Computed values

| Crystal | System | Method | Remark | Result |
|---|---|---|---|---|
| amorphous InGaZnO_x (In/Ga/Zn molar ratio 2/1/1) | In atom (bonded to 5 O at 2.05 to 2.21 Å), pristine, quenched model 3 | LAK on r²SCAN geometries | such values missed their lab check, which had only other elements; a learned potential made the glass | ¹¹⁵In nuclear quadrupole coupling constant (C_Q) 290 MHz |
| amorphous InGaZnO4 (a-InGaZnO4) | In atom (with a share of the trapped electrons; neighbours O at 2.18, 2.19, 2.21, 2.24 and 2.40 Å; nearest metal In at 2.81 Å; 5.38 Å from the defect) at interstitial H (charge -1; as a hydroxyl; nearest metals Zn at 2.2 Å, Zn at 2.3 Å, Ga at 2.4 Å, In at 2.7 Å and In at 3.0 Å) | HSE06 on r²SCAN geometries | such values missed their lab check, which had only other elements; a learned potential made the glass; it may ionize in a larger cell; metals trap two of the electrons, and in HSE06 such forms are almost never as stable as charge +1; includes a lasting rearrangement of the glass | ¹¹⁵In nuclear quadrupole coupling constant (C_Q) 230 MHz; quadrupole asymmetry parameter η 0.72 |
| indium zinc oxide (amorphous, 1 In per 3 Zn) | In atom (bonded to 5 O; 2.85 Å from the defect) at interstitial H (charge +1; as a hydroxyl; nearest metals Zn at 2.3 Å, In at 2.7 Å, Zn at 2.7 Å, Zn at 2.8 Å and In at 2.8 Å) | DFT-r2SCAN | such values missed their lab check, which had only other elements; a learned potential made the glass | ¹¹⁵In nuclear quadrupole coupling constant (C_Q) -186 MHz; quadrupole asymmetry parameter η 0.26 |
| indium gallium oxide (amorphous, 3 In per 1 Ga) | In atom (bonded to 6 O at 2.10 to 2.24 Å), pristine, quenched model 3 | LAK on r²SCAN geometries | such values missed their lab check, which had only other elements; a learned potential made the glass; the sign means little, as η is near 1 | ¹¹⁵In nuclear quadrupole coupling constant (C_Q) 120 MHz |
| amorphous In-Ga-Zn oxide (In:Ga:Zn = 10:1:1) | In atom (bonded to 6 O; 2.56 Å from the defect) at interstitial H (charge +1; as a hydroxyl; nearest metals Zn at 2.2 Å, In at 2.6 Å, In at 2.7 Å, In at 2.8 Å and In at 2.9 Å) | LAK on r²SCAN geometries | such values missed their lab check, which had only other elements; a learned potential made the glass | ¹¹⁵In nuclear quadrupole coupling constant (C_Q) 196 MHz |
| amorphous In-Zn oxide (In:Zn = 1:1) | In atom (bonded to 6 O at 2.16 to 2.38 Å), defect-free, quenched sample 3 | DFT-r2SCAN | such values missed their lab check, which had only other elements; a learned potential made the glass | ¹¹⁵In nuclear quadrupole coupling constant (C_Q) -145 MHz; quadrupole asymmetry parameter η 0.85 |
| amorphous InGaZnO_x (In/Ga/Zn molar ratio 3/1/2) | In atom (bonded to 5 O; to 6 O without the defect; 2.52 Å from the defect) at an O vacancy (charge 0; the missing O was bonded to 1 In, 1 Ga and 2 Zn; nearest metals Ga at 1.8 Å, Zn at 1.9 Å, Zn at 2.4 Å, In at 2.5 Å and In at 3.4 Å) | HSE06 on r²SCAN geometries | such values missed their lab check, which had only other elements; a learned potential made the glass | ¹¹⁵In nuclear quadrupole coupling constant (C_Q) 354 MHz |
| amorphous InGaZnO_x (In/Ga/Zn molar ratio 5/1/3) | In atom (bonded to 5 O; to 6 O without the defect; 2.36 Å from the defect) at an O vacancy holding two H (charge 0; as two H on metals; the missing O was bonded to 3 In and 1 Ga; nearest metals Ga at 1.9 Å, In at 2.3 Å, In at 2.3 Å, In at 2.4 Å and In at 3.5 Å) | HSE06 on r²SCAN geometries | such values missed their lab check, which had only other elements; a learned potential made the glass | ¹¹⁵In nuclear quadrupole coupling constant (C_Q) 165 MHz |
| amorphous InGaZnO_x (In/Ga/Zn molar ratio 2/2/1) | In atom (bonded to 6 O; 2.67 Å from the defect) at interstitial H (charge -1; as a hydroxyl; nearest metals In at 2.5 Å, In at 2.7 Å, Ga at 2.8 Å, In at 2.8 Å and In at 2.9 Å) | HSE06 on r²SCAN geometries | such values missed their lab check, which had only other elements; a learned potential made the glass; metals trap two of the electrons, and in HSE06 such forms are almost never as stable as charge +1 | ¹¹⁵In nuclear quadrupole coupling constant (C_Q) 103 MHz |
| amorphous In-Ga-Zn oxide (In:Ga:Zn = 3:2:1) | In atom (neighbours O at 2.14, 2.16, 2.16, 2.18 and 2.24 Å; nearest metal Ga at 3.12 Å; 2.05 Å from the defect) at an O vacancy (charge +2; the missing O was bonded to 2 In and 1 Ga; nearest metals In at 2.0 Å, In at 2.4 Å, Ga at 2.6 Å, Ga at 3.0 Å and Ga at 3.4 Å) | LAK on r²SCAN geometries | such values missed their lab check, which had only other elements; a learned potential made the glass | ¹¹⁵In nuclear quadrupole coupling constant (C_Q) 185 MHz; quadrupole asymmetry parameter η 0.44 |
| amorphous InGaZnO_x (In/Ga/Zn molar ratio 2/1/2) | In atom (bonded to 4 O; to 5 O without the defect; 2.40 Å from the defect) at an O vacancy holding one H (charge +1; as H on metal; the missing O was bonded to 1 In, 1 Ga and 1 Zn; nearest metals Ga at 1.6 Å, Zn at 2.0 Å, In at 2.4 Å, Zn at 3.5 Å and Zn at 3.7 Å) | DFT-r2SCAN | such values missed their lab check, which had only other elements; a learned potential made the glass | ¹¹⁵In nuclear quadrupole coupling constant (C_Q) 268 MHz; quadrupole asymmetry parameter η 0.13 |
| amorphous InGaZnO_x (In/Ga/Zn molar ratio 4/1/1) | In atom (neighbours O at 2.05, 2.07, 2.17, 2.23 and 2.29 Å; nearest metal Zn at 3.08 Å; 2.73 Å from the defect) at interstitial H (charge +1; as a hydroxyl; nearest metals Zn at 2.4 Å, In at 2.5 Å, In at 2.6 Å, In at 2.7 Å and In at 2.7 Å) | DFT-r2SCAN | such values missed their lab check, which had only other elements; a learned potential made the glass | ¹¹⁵In nuclear quadrupole coupling constant (C_Q) 321 MHz; quadrupole asymmetry parameter η 0.87 |
| amorphous InGaZnO_x (In/Ga/Zn molar ratio 1/1/2) | In atom (bonded to 6 O; 3.88 Å from the defect) at an O vacancy holding one H (charge -1; as H on metal; the missing O was bonded to 3 In and 1 Zn; nearest metals Zn at 1.9 Å, In at 2.2 Å, In at 2.6 Å, In at 3.1 Å and Zn at 3.7 Å) | HSE06 on r²SCAN geometries | such values missed their lab check, which had only other elements; a learned potential made the glass; metals trap two of the electrons, and in HSE06 such forms are almost never as stable as charge +1; includes a lasting rearrangement of the glass | ¹¹⁵In nuclear quadrupole coupling constant (C_Q) -299 MHz |
| amorphous InGaZnO_x (In/Ga/Zn molar ratio 1/2/1) | In atom (bonded to 5 O; 3.50 Å from the defect) at an O vacancy holding one H (charge -1; as H on metal; the missing O was bonded to 3 In and 1 Ga; nearest metals Ga at 2.3 Å, In at 2.3 Å, In at 2.4 Å, In at 2.5 Å and Zn at 3.1 Å) | DFT-r2SCAN | such values missed their lab check, which had only other elements; a learned potential made the glass; it may ionize in a larger cell; metals trap two of the electrons, and in HSE06 such forms are almost never as stable as charge +1; includes a lasting rearrangement of the glass; the sign means little, as η is near 1 | ¹¹⁵In nuclear quadrupole coupling constant (C_Q) 168 MHz; quadrupole asymmetry parameter η 0.94 |
| amorphous InGaZnO_x (In/Ga/Zn molar ratio 3/1/1) | In atom (bonded to 6 O; 3.70 Å from the defect) at interstitial H (charge -1; as H on metal; nearest metals In at 1.9 Å, In at 2.1 Å, In at 2.9 Å, In at 3.2 Å and In at 3.7 Å) | LAK on r²SCAN geometries | such values missed their lab check, which had only other elements; a learned potential made the glass; usually not the lowest form at this charge; includes a lasting rearrangement of the glass; the sign means little, as η is near 1 | ¹¹⁵In nuclear quadrupole coupling constant (C_Q) -134 MHz |
| amorphous InGaZnO_x (In/Ga/Zn molar ratio 2/1/3) | In atom (bonded to 6 O at 2.03 to 2.39 Å), pristine, quenched model 2 | LAK on r²SCAN geometries | such values missed their lab check, which had only other elements; a learned potential made the glass; the sign means little, as η is near 1 | ¹¹⁵In nuclear quadrupole coupling constant (C_Q) 206 MHz |